Calculated properties

[r²SCAN+rVV10] SrZrO3 crystallized in a perovskite lattice, +2% biaxial strain in the (110) film plane, Pnma symmetry (remark: not checked against measurements): strain energy with respect to the stress-free structure = 41.6 meV per formula unit, mean of the two in-plane principal stresses (tension taken as positive) = 5.0 GPa
[PBEsol] TiO2 anatase, orthorhombic Imma film, (100) orientation, biaxial strain of +3% (remark: not checked against measurements): strain energy with respect to the stress-free structure = 49.4 meV per formula unit, mean of the two in-plane principal stresses (tension taken as positive) = 7.3 GPa
[LDA] perovskite CaTiO3, (001) film clamped to the lattice of SrRuO3, space group Pmn21 (remark: not checked against measurements): strain energy with respect to the stress-free structure = 75.3 meV per formula unit, mean of the two in-plane principal stresses (tension taken as positive) = 7.3 GPa, biaxial strain (positive = tensile) = 2.58 %
[r²SCAN+rVV10] rutile TiO2, (101) film strained 50% of the way to the lattice of MoO2, space group P1 (remark: not checked against measurements; its symmetry isn't settled): strain energy with respect to the stress-free structure = 28.8 meV per formula unit, mean of the two in-plane principal stresses (tension taken as positive) = 6.6 GPa, in-plane strain imposed via the basal lattice parameter (positive = tensile) = 2.88 %, in-plane strain imposed via lattice parameter c (positive = tensile) = -2.88 %
[LDA] MgO with the sodium chloride structure, I4/mmm structure, constrained to the TiN lattice in the (001) film plane (remark: not checked against measurements; functionals give different space groups): strain energy with respect to the stress-free structure = 0.3 meV per formula unit, mean of the two in-plane principal stresses (tension taken as positive) = 1.1 GPa, biaxial strain (positive = tensile) = 0.29 %
[LDA] RP-type layered perovskite Sr2TiO4, (001) film at +3% biaxial strain, space group Aea2 (remark: not checked against measurements; functionals give different space groups): strain energy with respect to the stress-free structure = 134.8 meV per formula unit, mean of the two in-plane principal stresses (tension taken as positive) = 6.5 GPa
[PBEsol] rutile TiO2, (100) film clamped to the lattice of RuO2, space group Pnn2 (remark: not checked against measurements): strain energy with respect to the stress-free structure = 76.0 meV per formula unit, mean of the two in-plane principal stresses (tension taken as positive) = 4.8 GPa, in-plane strain imposed via the basal lattice parameter (positive = tensile) = -2.77 %, in-plane strain imposed via lattice parameter c (positive = tensile) = 5.25 %
[LDA] SrSnO3 crystallized in a perovskite lattice, (110)-oriented film under 0% biaxial strain, space group P-1 (remark: not checked against measurements; functionals give different space groups): strain energy with respect to the stress-free structure = 0.2 meV per formula unit, mean of the two in-plane principal stresses (tension taken as positive) = -0.1 GPa
[r²SCAN+rVV10] rutile TiO2 with 1 Al for Ti and 1 Ta for Ti in 8 formula units, lowest arrangement found, (110) film at -2% biaxial strain, space group Cm (remark: not checked against measurements; for one orientation of the dopants): strain energy with respect to the stress-free structure = 48.0 meV per formula unit, mean of the two in-plane principal stresses (tension taken as positive) = -12.7 GPa
[r²SCAN+rVV10] BaTiO3 crystallized in a perovskite lattice, (110)-oriented film under 0% biaxial strain, space group R3m (remark: not checked against measurements): strain energy with respect to the stress-free structure = 0.0 meV per formula unit, mean of the two in-plane principal stresses (tension taken as positive) = 0.3 GPa
[PBEsol] SrTiO3 crystallized in a perovskite lattice, epitaxial (111) film at +0.5% misfit strain, monoclinic Cc (remark: not checked against measurements; its symmetry isn't settled): strain energy with respect to the stress-free structure = 2.6 meV per formula unit, mean of the two in-plane principal stresses (tension taken as positive) = 1.5 GPa
[r²SCAN+rVV10] Ruddlesden-Popper Ba2TiO4, (001) film at 0% biaxial strain, space group Fmm2 (remark: not checked against measurements): strain energy with respect to the stress-free structure = 0.0 meV per formula unit, mean of the two in-plane principal stresses (tension taken as positive) = 0.0 GPa
[PBEsol] Ruddlesden-Popper Sr4Ti3O10, (001) film clamped to the lattice of SrRuO3, space group Cmc21 (remark: not checked against measurements; its symmetry isn't settled): strain energy with respect to the stress-free structure = 4.9 meV per formula unit, mean of the two in-plane principal stresses (tension taken as positive) = 1.0 GPa, biaxial strain (positive = tensile) = 0.35 %
[LDA] rutile TiO2, (001) film strained 25% of the way to the lattice of WO2, space group I-4 (remark: not checked against measurements; its symmetry isn't settled): strain energy with respect to the stress-free structure = 21.0 meV per formula unit, mean of the two in-plane principal stresses (tension taken as positive) = 6.1 GPa, biaxial strain (positive = tensile) = 1.69 %
[LDA] rutile-type TiO2 with 2 substitutional Al on the Ti sublattice and 1 vacancy on the O sublattice per 8-formula-unit cell, lowest-energy arrangement considered, (101) film with in-plane lattice parameters fixed to those of IrO2, SG P1 (remark: not checked against measurements): strain energy with respect to the stress-free structure = 3.4 meV per formula unit, mean of the two in-plane principal stresses (tension taken as positive) = 0.2 GPa, in-plane strain imposed via the basal lattice parameter (positive = tensile) = -1.42 %, in-plane strain imposed via lattice parameter c (positive = tensile) = 7.26 %
[LDA] Zr-doped anatase TiO2 (1 Zr replacing Ti per 8 f.u.), coherently strained (001) film, biaxial ε_∥ = +2%, P2 symmetry (remark: not checked against measurements): strain energy with respect to the stress-free structure = 25.3 meV per formula unit, mean of the two in-plane principal stresses (tension taken as positive) = 5.7 GPa
[PBEsol] rutile TiO2 with 1 Sn for Ti in 8 formula units, (110) film at +2% biaxial strain, space group Cm (remark: not checked against measurements): strain energy with respect to the stress-free structure = 28.2 meV per formula unit, mean of the two in-plane principal stresses (tension taken as positive) = 6.4 GPa
[LDA] rutile-type TiO2 with 2 substitutional Al on the Ti sublattice and 1 vacancy on the O sublattice per 16-formula-unit cell, lowest arrangement found, (101) film strained 50% of the way to the lattice of IrO2, space group Cm (remark: not checked against measurements; the rutile cell can't hold a distortion that may lower it; functionals give different space groups; for one orientation of the dopants): strain energy with respect to the stress-free structure = 1.4 meV per formula unit, mean of the two in-plane principal stresses (tension taken as positive) = -0.9 GPa, in-plane strain imposed via the basal lattice parameter (positive = tensile) = -1.06 %, in-plane strain imposed via lattice parameter c (positive = tensile) = 3.90 %
[r²SCAN+rVV10] CaZrO3 crystallized in a perovskite lattice, (001)-oriented film under -3% biaxial strain, space group P21/m (remark: not checked against measurements): strain energy with respect to the stress-free structure = 121.6 meV per formula unit, mean of the two in-plane principal stresses (tension taken as positive) = -10.4 GPa
[r²SCAN+rVV10] TiO2 in the rutile structure with Al on 1 of the Ti sites and F on 1 of the O sites in 8 formula units, lowest-energy configuration found, (001) film under 0% biaxial strain, space group Cm (remark: not checked against measurements): strain energy with respect to the stress-free structure = 0.0 meV per formula unit, mean of the two in-plane principal stresses (tension taken as positive) = 0.0 GPa
[PBEsol] BaSnO3 crystallized in a perovskite lattice, (111)-oriented film under 0% biaxial strain, space group R-3c (remark: not checked against measurements; its symmetry isn't settled): strain energy with respect to the stress-free structure = 0.1 meV per formula unit, mean of the two in-plane principal stresses (tension taken as positive) = -0.2 GPa
[r²SCAN+rVV10] rutile TiO2 with 2 Sc for Ti and 1 O vacancy in 8 formula units, lowest arrangement found, (001) film at 0% biaxial strain, space group Imm2 (remark: not checked against measurements): strain energy with respect to the stress-free structure = 0.0 meV per formula unit, mean of the two in-plane principal stresses (tension taken as positive) = 0.0 GPa
[LDA] rock-salt MgO, (001) film clamped to the lattice of VN, space group I4/mmm (remark: not checked against measurements): strain energy with respect to the stress-free structure = 37.2 meV per formula unit, mean of the two in-plane principal stresses (tension taken as positive) = -12.6 GPa, biaxial strain (positive = tensile) = -2.81 %
[LDA] La/Al co-doped SrTiO3 perovskite (1 La replacing Sr and 1 Al replacing Ti per 4 f.u.), most stable configuration found, (111)-oriented film, 0% in-plane biaxial strain, P1 symmetry (remark: not checked against measurements; for one orientation of the dopants): strain energy with respect to the stress-free structure = 1.0 meV per formula unit, mean of the two in-plane principal stresses (tension taken as positive) = 0.0 GPa
[r²SCAN+rVV10] RP-type layered perovskite Sr2ZrO4, (001)-oriented film under 0% biaxial strain, space group P42/ncm (remark: not checked against measurements): strain energy with respect to the stress-free structure = -0.1 meV per formula unit, mean of the two in-plane principal stresses (tension taken as positive) = 0.0 GPa
[r²SCAN+rVV10] rock-salt MgO with 2 Be for Mg in 16 formula units, one quasi-random cell, (111) film clamped to the lattice of NbN, space group P1 (remark: not checked against measurements): strain energy with respect to the stress-free structure = 115.8 meV per formula unit, mean of the two in-plane principal stresses (tension taken as positive) = 16.1 GPa, biaxial strain (positive = tensile) = 5.67 %
[r²SCAN+rVV10] rutile-type TiO2 with 2 substitutional Sc on the Ti sublattice and 1 vacancy on the O sublattice per 8-formula-unit cell, lowest-energy arrangement considered, (101) film with in-plane lattice parameters fixed to those of SnO2, SG P1 (remark: not checked against measurements): strain energy with respect to the stress-free structure = 44.3 meV per formula unit, mean of the two in-plane principal stresses (tension taken as positive) = 7.3 GPa, in-plane strain imposed via the basal lattice parameter (positive = tensile) = 2.37 %, in-plane strain imposed via lattice parameter c (positive = tensile) = 4.79 %
[PBEsol] rutile-structured TiO2 with Ti-site Ge substitution (1 in 8 f.u.), pseudomorphic (110) layer on IrO2, Cm symmetry (remark: not checked against measurements; for one orientation of the dopants): strain energy with respect to the stress-free structure = 152.3 meV per formula unit, mean of the two in-plane principal stresses (tension taken as positive) = 8.1 GPa, in-plane strain imposed via the basal lattice parameter (positive = tensile) = -2.26 %, in-plane strain imposed via lattice parameter c (positive = tensile) = 7.43 %
[PBEsol] perovskite SrTiO3 with 1 Ba for Sr in 4 formula units, (001) film clamped to the lattice of SrRuO3, space group Pm (remark: not checked against measurements; for one orientation of the dopants): strain energy with respect to the stress-free structure = 1.6 meV per formula unit, mean of the two in-plane principal stresses (tension taken as positive) = -0.8 GPa, biaxial strain (positive = tensile) = -0.45 %
[LDA] rutile TiO2 with 2 Sc for Ti and 1 O vacancy in 8 formula units, lowest arrangement found, (110) film clamped to the lattice of IrO2, space group Imm2 (remark: not checked against measurements; for one orientation of the dopants): strain energy with respect to the stress-free structure = 62.9 meV per formula unit, mean of the two in-plane principal stresses (tension taken as positive) = -0.8 GPa, in-plane strain imposed via the basal lattice parameter (positive = tensile) = -3.40 %, in-plane strain imposed via lattice parameter c (positive = tensile) = 3.85 %
[LDA] rutile TiO2 with 2 Ga for Ti and 1 O vacancy in 8 formula units, lowest arrangement found, (101) film clamped to the lattice of MoO2, space group P1 (remark: not checked against measurements; for one orientation of the dopants): strain energy with respect to the stress-free structure = 89.8 meV per formula unit, mean of the two in-plane principal stresses (tension taken as positive) = 10.4 GPa, in-plane strain imposed via the basal lattice parameter (positive = tensile) = 5.82 %, in-plane strain imposed via lattice parameter c (positive = tensile) = -6.38 %
[r²SCAN+rVV10] perovskite SrTiO3 with 3 Ba for Sr in 4 formula units, lowest arrangement found, (110) film at -2% biaxial strain, space group Pmm2 (remark: not checked against measurements; for one orientation of the dopants): strain energy with respect to the stress-free structure = 47.2 meV per formula unit, mean of the two in-plane principal stresses (tension taken as positive) = -6.9 GPa